| compound | system | method | remark | result |
|---|---|---|---|---|
| amorphous SiO2 with 4.1 F per nm² | reaction MoOCl4 → MoOCl4* (with its Mo=O added across a bond of the surface's Si, which opens), 1.45 nm² cell | HSE06-D3(BJ)//r2SCAN+rVV10 | r2SCAN+rVV10 missed its lab check on barriers; a higher saddle may lie on the way; one patch of a glass that a learned potential made; the slab has a lower form | surface reaction barrier starting from the adsorbed state 1.62 eV; energy of the transition state with respect to the separated reactants 0.74 eV |
| bare Cu(111) surface | reaction [C2H4S2]H* + Ru(EtCp)2 → [C2H4S2]Ru(EtCp)* + EtCpH (Ru(EtCp)2 = bis(ethylcyclopentadienyl)ruthenium) at a full inhibitor layer of 1,2-ethanedithiol (bound by ethanedithiol → C2H5S2* + ½ H2; 6.1 per nm²), slab cell with a surface area of 1.48 nm² | r2SCAN+rVV10 | - | net Bader charge of the reacting S atom at the TS -0.26 e; net Bader charge of the reacting H atom at the TS 0.17 e; net Bader charge of the reacting Ru atom at the TS 0.66 e; net Bader charge of the reacting C atom at the TS -0.13 e |
| bare TiN(100) surface | reaction [C3H5O]* + Ru(tmm)(CO)3 → [C3H5O]Ru(tmm)(CO)2* + CO (Ru(tmm)(CO)3 = tricarbonyl(trimethylenemethane)ruthenium) at a full inhibitor layer of acetone (bound by acetone → C3H5O* + ½ H2; 3.4 per nm²), slab cell with a surface area of 1.78 nm² | rev-vdW-DF2//r2SCAN+rVV10 | not checked against measurements; a higher saddle may lie on the way; from a constrained structure, not a true saddle; the constraint may raise the top; the true top may be higher | energy of the transition state with respect to the separated reactants 2.46 eV |
| bare Ru(0001) | reaction imidazole → N2C3H3* + H* (by N-H scission), 1.01 nm² cell | RPBE//r2SCAN+rVV10 | not checked against measurements | ΔE, separated reactants → adsorbed products -0.49 eV |